Calculated properties

DFT-PBE predicts that CdSSe2Zn2 [P3m1] has a computed smallest direct gap of 1.232 eV. optB88-vdW predicts that In2O3 [R3m] has a computed smallest direct gap of 0.679 eV. In the lab, In2O3 (cubic, Ia-3) shows a band gap of 2.8 eV (direct).